DFT results

Formula	Symmetry	Method	Result
YSc2Pd4Ga	R-3m	r2SCAN	11 component of the elastic stiffness tensor in Voigt notation 166 GPa; 12 component of the elastic stiffness tensor in Voigt notation 77.6 GPa; 13 component of the elastic stiffness tensor in Voigt notation 76.0 GPa; 33 component of the elastic stiffness tensor in Voigt notation 107 GPa; 44 component of the elastic stiffness tensor in Voigt notation 21.0 GPa; 14 component of the elastic stiffness tensor in Voigt notation -2.7 GPa
monoclinic strontium orthosilicate	-	r2SCAN	44 component of the elastic stiffness tensor in Voigt notation 49.3 GPa; 55 component of the elastic stiffness tensor in Voigt notation 36.7 GPa; 66 component of the elastic stiffness tensor in Voigt notation 55.7 GPa; 15 component of the elastic stiffness tensor in Voigt notation -9.7 GPa; 25 component of the elastic stiffness tensor in Voigt notation -3.2 GPa; 35 component of the elastic stiffness tensor in Voigt notation 1.3 GPa
Y2Rh3IrSi4	P-4m2	r2SCAN	11 component of the elastic stiffness tensor in Voigt notation 288 GPa; 12 component of the elastic stiffness tensor in Voigt notation 135 GPa; 13 component of the elastic stiffness tensor in Voigt notation 102 GPa; 33 component of the elastic stiffness tensor in Voigt notation 282 GPa; 44 component of the elastic stiffness tensor in Voigt notation 101 GPa; 66 component of the elastic stiffness tensor in Voigt notation 139 GPa
UCl3·6H2O	#13	r²SCAN+rVV10	44 component of the elastic stiffness tensor in Voigt notation 5.9 GPa; 55 component of the elastic stiffness tensor in Voigt notation 8.8 GPa; 66 component of the elastic stiffness tensor in Voigt notation 10.8 GPa; 15 component of the elastic stiffness tensor in Voigt notation 4.1 GPa; 25 component of the elastic stiffness tensor in Voigt notation 1.7 GPa; 35 component of the elastic stiffness tensor in Voigt notation -1.6 GPa
K2NaAlSb2	#72	r²SCAN+rVV10	11 component of the elastic stiffness tensor in Voigt notation 37.9 GPa; 12 component of the elastic stiffness tensor in Voigt notation 15.8 GPa; 13 component of the elastic stiffness tensor in Voigt notation 10.0 GPa; 22 component of the elastic stiffness tensor in Voigt notation 37.1 GPa; 23 component of the elastic stiffness tensor in Voigt notation 14.8 GPa; 33 component of the elastic stiffness tensor in Voigt notation 45.0 GPa
Y6As5Se	#12	r2SCAN	11 component of the elastic stiffness tensor in Voigt notation 155 GPa; 12 component of the elastic stiffness tensor in Voigt notation 39.6 GPa; 13 component of the elastic stiffness tensor in Voigt notation 52.0 GPa; 22 component of the elastic stiffness tensor in Voigt notation 156 GPa; 23 component of the elastic stiffness tensor in Voigt notation 52.7 GPa; 33 component of the elastic stiffness tensor in Voigt notation 143 GPa
Sr3Al4Ge2	#189	r2SCAN	11 component of the elastic stiffness tensor in Voigt notation 79.7 GPa; 12 component of the elastic stiffness tensor in Voigt notation 30.1 GPa; 13 component of the elastic stiffness tensor in Voigt notation 36.3 GPa; 33 component of the elastic stiffness tensor in Voigt notation 90.8 GPa; 44 component of the elastic stiffness tensor in Voigt notation 40.7 GPa
Mg5PtAu4	#123	r2SCAN	11 component of the elastic stiffness tensor in Voigt notation 111 GPa; 12 component of the elastic stiffness tensor in Voigt notation 91.2 GPa; 13 component of the elastic stiffness tensor in Voigt notation 94.4 GPa; 33 component of the elastic stiffness tensor in Voigt notation 107 GPa; 44 component of the elastic stiffness tensor in Voigt notation 61.5 GPa; 66 component of the elastic stiffness tensor in Voigt notation 60.1 GPa
Y4GeSbTe2	#10	r²SCAN+rVV10	11 component of the elastic stiffness tensor in Voigt notation 120 GPa; 12 component of the elastic stiffness tensor in Voigt notation 34.1 GPa; 13 component of the elastic stiffness tensor in Voigt notation 45.0 GPa; 22 component of the elastic stiffness tensor in Voigt notation 123 GPa; 23 component of the elastic stiffness tensor in Voigt notation 45.9 GPa; 33 component of the elastic stiffness tensor in Voigt notation 104 GPa
Ta2Mo	#123	r2SCAN	11 component of the elastic stiffness tensor in Voigt notation 352 GPa; 12 component of the elastic stiffness tensor in Voigt notation 158 GPa; 13 component of the elastic stiffness tensor in Voigt notation 168 GPa; 33 component of the elastic stiffness tensor in Voigt notation 322 GPa; 44 component of the elastic stiffness tensor in Voigt notation 52.1 GPa; 66 component of the elastic stiffness tensor in Voigt notation 51.9 GPa
CuAlSe2	R3m	r2SCAN	11 component of the elastic stiffness tensor in Voigt notation 115 GPa; 12 component of the elastic stiffness tensor in Voigt notation 55.9 GPa; 13 component of the elastic stiffness tensor in Voigt notation 31.3 GPa; 33 component of the elastic stiffness tensor in Voigt notation 103 GPa; 44 component of the elastic stiffness tensor in Voigt notation 21.3 GPa; 14 component of the elastic stiffness tensor in Voigt notation -8.0 GPa
TiWB	#63	r2SCAN	11 component of the elastic stiffness tensor in Voigt notation 424 GPa; 12 component of the elastic stiffness tensor in Voigt notation 163 GPa; 13 component of the elastic stiffness tensor in Voigt notation 123 GPa; 22 component of the elastic stiffness tensor in Voigt notation 493 GPa; 23 component of the elastic stiffness tensor in Voigt notation 127 GPa; 33 component of the elastic stiffness tensor in Voigt notation 523 GPa
AgScTe2	R3m	r²SCAN+rVV10	11 component of the elastic stiffness tensor in Voigt notation 74.6 GPa; 12 component of the elastic stiffness tensor in Voigt notation 33.2 GPa; 13 component of the elastic stiffness tensor in Voigt notation 43.9 GPa; 33 component of the elastic stiffness tensor in Voigt notation 105 GPa; 44 component of the elastic stiffness tensor in Voigt notation 9.4 GPa; 14 component of the elastic stiffness tensor in Voigt notation -3.6 GPa
Zr4AuZn5	#12	r2SCAN	44 component of the elastic stiffness tensor in Voigt notation 59.3 GPa; 55 component of the elastic stiffness tensor in Voigt notation 40.9 GPa; 66 component of the elastic stiffness tensor in Voigt notation 79.5 GPa; 15 component of the elastic stiffness tensor in Voigt notation -8.6 GPa; 25 component of the elastic stiffness tensor in Voigt notation 16.7 GPa; 35 component of the elastic stiffness tensor in Voigt notation -7.9 GPa
Mg2AgIn8	P4/mmm	r2SCAN	11 component of the elastic stiffness tensor in Voigt notation 61.7 GPa; 12 component of the elastic stiffness tensor in Voigt notation 35.7 GPa; 13 component of the elastic stiffness tensor in Voigt notation 40.9 GPa; 33 component of the elastic stiffness tensor in Voigt notation 58.8 GPa; 44 component of the elastic stiffness tensor in Voigt notation 4.1 GPa; 66 component of the elastic stiffness tensor in Voigt notation 9.5 GPa
Ca2Pt4GeSi3	#115	r2SCAN	11 component of the elastic stiffness tensor in Voigt notation 193 GPa; 12 component of the elastic stiffness tensor in Voigt notation 76.5 GPa; 13 component of the elastic stiffness tensor in Voigt notation 123 GPa; 33 component of the elastic stiffness tensor in Voigt notation 203 GPa; 44 component of the elastic stiffness tensor in Voigt notation 53.8 GPa; 66 component of the elastic stiffness tensor in Voigt notation 5.8 GPa
YMg2Ni	Cmcm	r2SCAN	44 component of the elastic stiffness tensor in Voigt notation 35.3 GPa; 55 component of the elastic stiffness tensor in Voigt notation 57.9 GPa; 66 component of the elastic stiffness tensor in Voigt notation 23.0 GPa
TlIO4 (thallium periodate)	#88	r2SCAN	16 component of the elastic stiffness tensor in Voigt notation -5.2 GPa
C8H16CuN8Pt	#2	r²SCAN+rVV10	44 component of the elastic stiffness tensor in Voigt notation 10.4 GPa; 55 component of the elastic stiffness tensor in Voigt notation 9.3 GPa; 66 component of the elastic stiffness tensor in Voigt notation 8.2 GPa; 14 component of the elastic stiffness tensor in Voigt notation 0.9 GPa; 15 component of the elastic stiffness tensor in Voigt notation 2.0 GPa; 16 component of the elastic stiffness tensor in Voigt notation -3.1 GPa
CuPdTeO6	#15	r2SCAN	44 component of the elastic stiffness tensor in Voigt notation 25.0 GPa; 55 component of the elastic stiffness tensor in Voigt notation 47.1 GPa; 66 component of the elastic stiffness tensor in Voigt notation 78.1 GPa; 15 component of the elastic stiffness tensor in Voigt notation 48.1 GPa; 25 component of the elastic stiffness tensor in Voigt notation -4.8 GPa; 35 component of the elastic stiffness tensor in Voigt notation 41.2 GPa
Ba2InTiSe5	#36	r²SCAN+rVV10	11 component of the elastic stiffness tensor in Voigt notation 89.5 GPa; 12 component of the elastic stiffness tensor in Voigt notation 24.6 GPa; 13 component of the elastic stiffness tensor in Voigt notation 33.4 GPa; 22 component of the elastic stiffness tensor in Voigt notation 61.3 GPa; 23 component of the elastic stiffness tensor in Voigt notation 28.0 GPa; 33 component of the elastic stiffness tensor in Voigt notation 68.8 GPa
FeSi4As4	#1	r2SCAN	11 component of the elastic stiffness tensor in Voigt notation 186 GPa; 12 component of the elastic stiffness tensor in Voigt notation 49.9 GPa; 13 component of the elastic stiffness tensor in Voigt notation 65.7 GPa; 22 component of the elastic stiffness tensor in Voigt notation 208 GPa; 23 component of the elastic stiffness tensor in Voigt notation 36.2 GPa; 33 component of the elastic stiffness tensor in Voigt notation 198 GPa
CaAuZn	#62	r2SCAN	11 component of the elastic stiffness tensor in Voigt notation 82.0 GPa; 12 component of the elastic stiffness tensor in Voigt notation 49.9 GPa; 13 component of the elastic stiffness tensor in Voigt notation 48.7 GPa; 22 component of the elastic stiffness tensor in Voigt notation 95.4 GPa; 23 component of the elastic stiffness tensor in Voigt notation 76.2 GPa; 33 component of the elastic stiffness tensor in Voigt notation 89.6 GPa
C9H10BrNO4S	P-1	r²SCAN+rVV10	24 component of the elastic stiffness tensor in Voigt notation -4.2 GPa; 25 component of the elastic stiffness tensor in Voigt notation 4.5 GPa; 26 component of the elastic stiffness tensor in Voigt notation 0.0 GPa; 34 component of the elastic stiffness tensor in Voigt notation -0.7 GPa; 35 component of the elastic stiffness tensor in Voigt notation 0.1 GPa; 36 component of the elastic stiffness tensor in Voigt notation -3.2 GPa